Calculated properties

CuP₁₀ [P1̄] | r2SCAN+rVV10 | shear modulus: 21.5 GPa | Young's modulus: 51.7 GPa | Poisson ratio: 0.20 | density: 2.79 g/cm³ | hydrostatic bulk modulus: 20.0 GPa | universal anisotropy index: 4.4
Co₈RhSe₈ [Fm3̄m] | r2SCAN | shear modulus: 51.8 GPa | Young's modulus: 125 GPa | Poisson ratio: 0.21 | density: 6.94 g/cm³ | hydrostatic bulk modulus: 71.9 GPa | universal anisotropy index: 0.16
SrYRh4 [F-43m] | r2SCAN | shear modulus: 52.4 GPa | Young's modulus: 140 GPa | Poisson ratio: 0.34 | density: 8.95 g/cm³ | hydrostatic bulk modulus: 142 GPa | universal anisotropy index: 0.19
Y₃Sc₄S₈ [C2/m] | r2SCAN | shear modulus: 56.8 GPa | Young's modulus: 140 GPa | Poisson ratio: 0.24 | density: 3.80 g/cm³ | hydrostatic bulk modulus: 88.4 GPa | universal anisotropy index: 0.82
ordered Mg₀.₅Zn₀.₅S [R3m] | r2SCAN | shear modulus: 26.3 GPa | Young's modulus: 69.9 GPa | Poisson ratio: 0.33 | density: 3.03 g/cm³ | hydrostatic bulk modulus: 67.7 GPa | universal anisotropy index: 1.1
Nb₄WSe₁₀ [R3m] | r2SCAN+rVV10 | shear modulus: 27.6 GPa | Young's modulus: 69.1 GPa | Poisson ratio: 0.25 | density: 6.75 g/cm³ | hydrostatic bulk modulus: 36.3 GPa | universal anisotropy index: 3.9
FePd₂Au [P4/mmm] | r2SCAN | shear modulus: 46.4 GPa | Young's modulus: 128 GPa | Poisson ratio: 0.37 | density: 12.8 g/cm³ | hydrostatic bulk modulus: 169 GPa | universal anisotropy index: 1.7
Sr2CuRuO6 [Cm] | r2SCAN | shear modulus: 51.9 GPa | Young's modulus: 139 GPa | Poisson ratio: 0.34 | density: 6.08 g/cm³ | hydrostatic bulk modulus: 147 GPa | universal anisotropy index: 1.1
Cr4RhPd [F-43m] | r2SCAN | shear modulus: 65.8 GPa | Young's modulus: 166 GPa | Poisson ratio: 0.27 | density: 8.48 g/cm³ | hydrostatic bulk modulus: 118 GPa | universal anisotropy index: 0.02
Zr₂NbRu [P4/mmm] | r2SCAN | shear modulus: 60.2 GPa | Young's modulus: 159 GPa | Poisson ratio: 0.32 | density: 8.29 g/cm³ | hydrostatic bulk modulus: 148 GPa | universal anisotropy index: 0.18
C₃H₉Cl₄SSb [C2/c] | r2SCAN+rVV10 | shear modulus: 6.5 GPa | Young's modulus: 16.8 GPa | Poisson ratio: 0.30 | density: 2.21 g/cm³ | hydrostatic bulk modulus: 14.0 GPa | universal anisotropy index: 1.2
Rh₇Ga [Fm3̄m] | r2SCAN | shear modulus: 133 GPa | Young's modulus: 342 GPa | Poisson ratio: 0.28 | density: 12 g/cm³ | hydrostatic bulk modulus: 263 GPa | universal anisotropy index: 0.44
Yb₅Pt₃ [P6₃/mcm] | r2SCAN | shear modulus: 31.8 GPa | Young's modulus: 82.6 GPa | Poisson ratio: 0.30 | density: 12.8 g/cm³ | hydrostatic bulk modulus: 66.4 GPa | universal anisotropy index: 0.19
LaNi2Al9 [I41/amd] | r2SCAN | shear modulus: 50.9 GPa | Young's modulus: 131 GPa | Poisson ratio: 0.29 | density: 4.28 g/cm³ | hydrostatic bulk modulus: 102 GPa | universal anisotropy index: 0.46
NaVO2(IO3)2·H2O [P21] | r2SCAN+rVV10 | shear modulus: 19.4 GPa | Young's modulus: 48.8 GPa | Poisson ratio: 0.26 | density: 4.11 g/cm³ | hydrostatic bulk modulus: 32.3 GPa | universal anisotropy index: 2.5
ZrAg2Zn3 [P4/mmm] | r2SCAN | shear modulus: 36.2 GPa | Young's modulus: 97.5 GPa | Poisson ratio: 0.35 | density: 8.47 g/cm³ | hydrostatic bulk modulus: 107 GPa | universal anisotropy index: 3.3
CaMoN₃ [C2/m] | r2SCAN | shear modulus: 52.8 GPa | Young's modulus: 137 GPa | Poisson ratio: 0.30 | density: 4.23 g/cm³ | hydrostatic bulk modulus: 109 GPa | universal anisotropy index: 0.63
ZrAuGa [P6̄m2] | r2SCAN | shear modulus: 70.1 GPa | Young's modulus: 180 GPa | Poisson ratio: 0.28 | density: 10.7 g/cm³ | hydrostatic bulk modulus: 136 GPa | universal anisotropy index: 0.17
Ge₂SbSe₃ [P2₁/m] | r2SCAN+rVV10 | shear modulus: 14.2 GPa | Young's modulus: 35.9 GPa | Poisson ratio: 0.26 | density: 5.38 g/cm³ | hydrostatic bulk modulus: 22.0 GPa | universal anisotropy index: 3.2
MnPt₄ [I4/m] | r2SCAN | shear modulus: 73.5 GPa | Young's modulus: 199 GPa | Poisson ratio: 0.35 | density: 18.4 g/cm³ | hydrostatic bulk modulus: 227 GPa | universal anisotropy index: 0.55
Cu₃GeO₄ [Cm] | r2SCAN | shear modulus: 30.4 GPa | Young's modulus: 82.6 GPa | Poisson ratio: 0.36 | density: 5.83 g/cm³ | hydrostatic bulk modulus: 81.4 GPa | universal anisotropy index: 2.6
CaY₂Ni [P4/mmm] | r2SCAN | shear modulus: 20.1 GPa | Young's modulus: 52.2 GPa | Poisson ratio: 0.30 | density: 4.09 g/cm³ | hydrostatic bulk modulus: 42.7 GPa | universal anisotropy index: 0.90
Sc₂HfGa₂ [P4/mbm] | r2SCAN | shear modulus: 56.0 GPa | Young's modulus: 140 GPa | Poisson ratio: 0.25 | density: 6.81 g/cm³ | hydrostatic bulk modulus: 92.9 GPa | universal anisotropy index: 1.1
Ba₂AgIn [P2₁/m] | r2SCAN | shear modulus: 9.4 GPa | Young's modulus: 24.9 GPa | Poisson ratio: 0.32 | density: 5.29 g/cm³ | hydrostatic bulk modulus: 23.2 GPa | universal anisotropy index: 0.49
Zr₄Ir₃Pt [Pm] | r2SCAN | shear modulus: 43.8 GPa | Young's modulus: 121 GPa | Poisson ratio: 0.38 | density: 12.7 g/cm³ | hydrostatic bulk modulus: 161 GPa | universal anisotropy index: 2.2
CoPtO₄ [P2₁/c] | r2SCAN+U | shear modulus: 111 GPa | Young's modulus: 279 GPa | Poisson ratio: 0.26 | density: 9.01 g/cm³ | hydrostatic bulk modulus: 189 GPa | universal anisotropy index: 2.0
CuV₃O₈ [P1̄] | r2SCAN | shear modulus: 38.5 GPa | Young's modulus: 94.6 GPa | Poisson ratio: 0.23 | density: 3.79 g/cm³ | hydrostatic bulk modulus: 35.3 GPa | universal anisotropy index: 3.9
CsIn₃O₅ [Pnma] | r2SCAN | shear modulus: 34.6 GPa | Young's modulus: 91.8 GPa | Poisson ratio: 0.33 | density: 6.56 g/cm³ | hydrostatic bulk modulus: 85.7 GPa | universal anisotropy index: 0.64
YCo₂Sn₂ [P2₁/m] | r2SCAN | shear modulus: 25.8 GPa | Young's modulus: 70.4 GPa | Poisson ratio: 0.36 | density: 7.62 g/cm³ | hydrostatic bulk modulus: 85.5 GPa | universal anisotropy index: 0.93
SrNiCu [P6̄m2] | r2SCAN | shear modulus: 28.9 GPa | Young's modulus: 75.0 GPa | Poisson ratio: 0.30 | density: 5.58 g/cm³ | hydrostatic bulk modulus: 59.4 GPa | universal anisotropy index: 0.11
SrMgMn(PO₄)₂ [P1̄] | r2SCAN+U | shear modulus: 33.4 GPa | Young's modulus: 88.2 GPa | Poisson ratio: 0.32 | density: 3.77 g/cm³ | hydrostatic bulk modulus: 76.4 GPa | universal anisotropy index: 2.8
La₂In [P6̄m2] | r2SCAN | shear modulus: 19.2 GPa | Young's modulus: 49.8 GPa | Poisson ratio: 0.30 | density: 6.53 g/cm³ | hydrostatic bulk modulus: 41.0 GPa | universal anisotropy index: 0.41